First-principles data

wurtzite aluminum nitride (space group P6_3mc), Ti-O pair (Ti_Al–O_N), charge -1, C1 symmetry | PBEsol at r²SCAN's lattice | average O–Al bond length over 2 bonds to the defect O: 1.836 Å